According to DFT-LDA, 3R-WS2 (space group R3m) has a lowest zone-centre optic mode frequency (negative when imaginary) of 302.7 cm⁻¹.
According to MACE-MPA-0 (machine-learned potential), TaLaCa2O6 (space group I4/m) has a lowest zone-centre optic mode frequency (negative when imaginary) of -191.7 cm⁻¹.
At the GGA-PBE level, ZrHfSe4 (space group P-4m2) shows a lowest zone-centre optic mode frequency (negative when imaginary) of -47.26 cm⁻¹.
According to GGA-PBEsol, PbF2 (space group P42/mnm) (at 2.5 GPa) (remark: doubtful) has a lowest zone-centre optic mode frequency (negative when imaginary) of -43.15 cm⁻¹.
At the MACE-MPA-0 (machine-learned potential) level, PdNi (space group P-6m2) shows a lowest zone-centre optic mode frequency (negative when imaginary) of 110.7 cm⁻¹.
According to r²SCAN, LT-PtTiGe (biaxially strained by -1% in the (111) plane) has a lowest zone-centre optic mode frequency (negative when imaginary) of 198.0 cm⁻¹.
According to GGA-PBE, spinel CdCr2S4 (space group Fd-3m) (-0.5% biaxial strain in the (001) plane) has a lowest zone-centre optic mode frequency (negative when imaginary) of 92.28 cm⁻¹.
According to MACE-MPA-0+D3(BJ) (machine-learned potential), ScLuAl2O6 (space group I-42m) has a lowest zone-centre optic mode frequency (negative when imaginary) of -261.7 cm⁻¹.
At the r²SCAN level, Sc2O3 (scandium(III) oxide) (space group R-3c) shows a lowest zone-centre optic mode frequency (negative when imaginary) of 208.5 cm⁻¹.
At the r²SCAN level, rock-salt scandium monosulphide (biaxially strained by +0.75% in the (110) plane) shows a lowest zone-centre optic mode frequency (negative when imaginary) of 299.9 cm⁻¹.
According to r²SCAN, Ga6P5As (space group P3m1) (+2.25% shear strain between [0001] and [1-100]) has a lowest zone-centre optic mode frequency (negative when imaginary) of 47.55 cm⁻¹, an average high-frequency dielectric constant of 9.462 and a mean long-wavelength refractive index of 3.076.
According to MACE-MPA-0 (machine-learned potential), Al2SnSiO6 (space group R3) has a lowest zone-centre optic mode frequency (negative when imaginary) of 121.9 cm⁻¹.
According to GGA-PBE, BaReH9 (space group P63/mmc) (on the lattice of SrReH9) has a lowest zone-centre optic mode frequency (negative when imaginary) of 74.16 cm⁻¹ and an average high-frequency dielectric constant of 4.126.
According to SevenNet-0 (machine-learned potential), K5AuCSe (space group R3m) has a lowest zone-centre optic mode frequency (negative when imaginary) of 31.67 cm⁻¹.
At the GGA-PBEsol level, BiY2O2 (space group I4/mmm) (biaxially strained by +1.5% in the (001) plane) shows a lowest zone-centre optic mode frequency (negative when imaginary) of 57.97 cm⁻¹.
According to r²SCAN, Cd3Zr (space group Pm-3m) has a lowest zone-centre optic mode frequency (negative when imaginary) of 96.52 cm⁻¹.